{"compound": "MoSi2-type AlAu2", "system": "Pb incorporated on the Al sublattice (Pb_Al), substitution level 1/9", "method": "r2SCAN+SOC", "D(E) averaged from about 0.4 eV below to about 0.4 eV above E_F [states/eV per atom]": 0.271}
{"compound": "Cu2ZnZr(110) slab", "space_group": "Fm-3m, No. 225", "system": "10.8 Å thick film", "method": "r2SCAN+D3(BJ)", "D(E) averaged from about 0.2 eV below to about 0.2 eV above E_F [states/eV per atom]": 0.420}